Simulation summary

With HISS, we obtain for a Pd-on-Rh substitution in Ir₂Rh in Immm, orthorhombic (site fraction 1/9) an average DOS within approximately ±0.4 eV of the Fermi level of 0.670 states/eV per atom.